First-principles data

hexagonal intermetallic ZrNiAgAl [P6̄m2] was studied in PBEsol, where its volume equals 16.2 Å³ per atom.

orthorhombic oxygen [Cmme] was studied in DD-r2SCANH, where its theoretical smallest direct gap equals 2.716 eV.